Simulation summary

Fe5Ni3 (Cmmm) by RPBE (remark: on (221)) => Cdl (RPBE) 22.6 μF/cm², potential of zero charge (RPBE) -0.24 V